Computed values

An O atom (bonded to 1 In, 1 Ga and 2 Zn; 3.51 Å from the defect) at an O vacancy (charge 0; the missing O was bonded to 2 Ga and 2 Zn; nearest metals Ga at 1.5 Å, Zn at 1.8 Å, Zn at 1.9 Å, Ga at 2.4 Å and Zn at 3.5 Å) in a-InGaZnO4 model prepared by cooling at 3 K/ps was studied in r²SCAN (remark: not checked against measurements; a learned potential made the glass; with the core hole its sign may differ), where its initial-state oxygen 1s core-electron binding energy minus its mean value in the film without defects equals 0.08 eV and its initial-state O 1s core-level binding energy shift relative to the same atom in the defect-free structure equals -0.20 eV.